Computed values

Ba2TiNbS6 [P-3m1] by r²SCAN -> formation energy -1.87 eV per atom
β-iron tetraphosphide by LDA (remark: doubtful: it includes the strain energy of another functional's geometry) -> formation energy -0.49 eV per atom